First-principles data

Within r2SCAN+D3(BJ), Ir<sub>4</sub>S<sub>3</sub>OCl<sub>4</sub> (P3m1) (remark: doubtful) is found to have a mean electron effective mass of 1.62 m_e. Within r²SCAN, Sc<sub>2</sub>In<sub>2</sub>YN<sub>5</sub> (R3m) is found to have a mean electron effective mass of 0.58 m_e. MgCdHgZnS<sub>4</sub> (Pm) was studied in r²SCAN, where its mean electron effective mass equals 0.18 m_e. Zn3SSeTe (Imm2) was studied in MVS, where its mean electron effective mass equals 0.21 m_e. Rb<sub>2</sub>K<sub>3</sub>NaO<sub>2</sub>Te (Pmm2) was studied in r²SCAN, where its mean electron effective mass equals 0.46 m_e. Within DFT-LDA, RbKLi2Se2 (P4mm) is found to have a mean electron effective mass of 0.26 m_e. Within GGA-PBEsol, Cd<sub>3</sub>Zn<sub>2</sub>Se<sub>2</sub>Te<sub>3</sub> (Imm2) is found to have a mean electron effective mass of 0.06 m_e. VAsO<sub>5</sub> (P4/nmm) was studied in r2SCAN+D3(BJ) (remark: doubtful: two programs disagree under rVV10), where its mean electron effective mass equals 3.15 m_e. Within r²SCAN, SrZn<sub>2</sub>P<sub>2</sub> (P-3m1) (at 3 GPa) is found to have a mean electron effective mass of 0.33 m_e. BeCdZn4S2TeSe3 (P1) was studied in DFT-LDA, where its mean electron effective mass equals 0.12 m_e. Within GGA-PBEsol, Cs<sub>2</sub>MgSnTe<sub>4</sub> (I-42m) is found to have a mean electron effective mass of 0.41 m_e. K<sub>3</sub>H<sub>2</sub>Br (P-3m1) was studied in DFT-LDA (remark: doubtful), where its mean electron effective mass equals 0.45 m_e. Within GGA-PBEsol, BiSb<sub>5</sub>WO<sub>12</sub> (P1) (remark: doubtful) is found to have a mean electron effective mass of 0.82 m_e. AgMg<sub>2</sub>InO<sub>4</sub> (I-42m) was studied in r²SCAN, where its mean electron effective mass equals 0.26 m_e. Pb4SSeTe2 (P3m1, #156) was studied in HSE03 (remark: doubtful), where its mean electron effective mass equals 0.28 m_e. Within DFT-LDA, ScTaO<sub>4</sub> (I-4m2) is found to have a mean electron effective mass of 0.45 m_e. CaZn<sub>4</sub>O<sub>5</sub> (C2/m) was studied in GGA-PBEsol, where its mean electron effective mass equals 0.22 m_e. Within r²SCAN, Al<sub>7</sub>As<sub>6</sub>Sb (R3m) is found to have a mean electron effective mass of 0.32 m_e. CsYSe<sub>2</sub> (R3m) was studied in SCAN, where its mean electron effective mass equals 0.54 m_e. Within GGA-PBEsol, SiGe<sub>3</sub>N<sub>4</sub>O<sub>2</sub> (P1) is found to have a mean electron effective mass of 0.37 m_e. Within r²SCAN, PbHg4Se5 (Imm2) is found to have a mean electron effective mass of 0.49 m_e. Within rVV10, H<sub>2</sub>AlI<sub>5</sub> (P1) is found to have a mean electron effective mass of 0.93 m_e. Tl<sub>2</sub>SeBr<sub>6</sub> (I4/m) was studied in GGA-PBEsol, where its mean electron effective mass equals 0.46 m_e. Rb<sub>3</sub>TeO<sub>3</sub>F<sub>3</sub> (R3) was studied in r²SCAN, where its mean electron effective mass equals 0.67 m_e. Within GGA-PBEsol, Cs<sub>2</sub>PbSe<sub>2</sub>O<sub>8</sub> (R-3m) (remark: doubtful: two programs disagree under PBEsol) is found to have a mean electron effective mass of 0.64 m_e. Zn<sub>6</sub>MgS<sub>6</sub>Se (R3m) was studied in HSE, where its mean electron effective mass equals 0.20 m_e. Within vdW-DF2, CdSc2SeTe3 (P1) is found to have a mean electron effective mass of 0.57 m_e. Ag<sub>2</sub>AlGaSSe<sub>3</sub> (P1) was studied in r2SCAN-L, where its mean electron effective mass equals 0.16 m_e. Within GGA-PBEsol, TiNiGe half-Heusler is found to have a mean electron effective mass of 0.88 m_e. BaSe<sub>3</sub> (Aea2) was studied in LMBJ, where its mean electron effective mass equals 0.78 m_e. Within r²SCAN, Sc<sub>2</sub>InAl<sub>2</sub>N<sub>5</sub> (R3m) is found to have a mean electron effective mass of 0.52 m_e. Cd<sub>6</sub>HfO<sub>8</sub> (Fm-3m) was studied in r2SCAN+D3(BJ), where its mean electron effective mass equals 0.21 m_e.